compound; method; remark; rate constant k(25 °C) per path for descent of the step by hopping [s⁻¹]; rate constant k(100 °C) per path for descent of the step by hopping [s⁻¹]; rate constant k(250 °C) per path for descent of the step by hopping [s⁻¹]; rate constant k(400 °C) per path for descent of the step by hopping [s⁻¹]
single Mg atom adsorbed at a close-packed step of Mo(110); transition-state theory on PBEsol with r2SCAN+rVV10's prefactor; the same calculation in r2SCAN+rVV10 missed its lab check on barriers; 300; 33000; 7e+06; 1.4e+08